[rigid-ion Morse (force field)] SrCaSn₂O₆ (Fm3̄m): V/N = 13 Å³/atom
[DFT (PBE)] K2CdSiSe4 (I-4): V/N = 31 Å³/atom
[DFT (PBE)] RuPdSi₄ (R3̄m): V/N = 16 Å³/atom
[PET-OMat-S (machine-learned potential)] Ni₂HgPb (P6̄m2): V/N = 18 Å³/atom